First-principles data

r²SCAN run on SrHg2InSb (space group C2/m) finished: average bond length from Sb to its 7 closest atoms = 3.157 Å